Task: estimate the r²SCAN+rVV10 result for Rb6Br2Cl3F (C2/m, no. 12).
Answer: energy above the convex hull 48 meV per atom, atomisation energy per atom 3.30 eV atom⁻¹ and density 3.19 g/cc